Calculated properties

| formula | space group | system | method | remark | result |
|---|---|---|---|---|---|
| CdHg$_{2}$S$_{3}$ | Cm | biaxial ε$_{∥}$ = -2%, (100) plane | PBEsol | - | strain-induced change in total energy 6.169 meV atom⁻¹; direction-averaged in-plane stress σ$_{ip}$ (positive for tension) -1.878 GPa |
| SnGeSeTe | - | sheet, +1.6% uniaxial strain in its plane, at right angles to a shortest lattice vector, other dimensions held | LDA | doubtful | electron affinity 3.6 eV |
| cubic Mn$_{3}$Ga | Fm$\bar{3}$m | spin polarization neglected | WC | - | density of states within about 0.4 eV of the Fermi energy 1.658 states/eV per atom; total energy relative to the ferromagnetically initialized calculation 68.02 meV per Mn atom |
| Sn$_{3}$GeSSe$_{7}$ | - | two-dimensional crystal, -1% in-plane biaxial strain | PBE+D3(BJ) | doubtful | average electron effective mass 0.34 mₑ |